Simulation summary

vanadium disilicide (space group P6222), O at a vacancy trap on the Si sublattice, O adjacent to 1 Si and 2 V, including the cost of creating the Si vacancy, relative to gas-phase O2 and pure silicon
functional: RPBE on rescaled r2SCAN geometries
remark: not checked against measurements
E_sol (no ZPE): 0.80 eV
zero-point-corrected dissolution energy (zero-point term from r²SCAN): 0.84 eV

tungsten monocarbide (space group P-6m2), Ge at the W position (GeW), chemical potentials bounded by the elemental phases or spontaneous vacancy formation, competing compounds not considered
functional: PBEsol on r2SCAN geometries
remark: not checked against measurements
dissolution energy of Ge from bulk Ge (W-rich): 5.39 eV
dissolution energy of Ge from bulk Ge (C-rich): 4.90 eV

V2N (space group P-31m), Ga on N's site, the lowest of the inequivalent sites
functional: PBEsol on r2SCAN geometries
remark: not checked against measurements
E_sol(Ga) vs. bulk Ga and N2: 7.05 eV

columbium (space group Im-3m), Ir at a substitutional site (IrNb)
functional: r2SCAN
remark: not checked against measurements
heat of solution of Ir from bulk iridium: -1.96 eV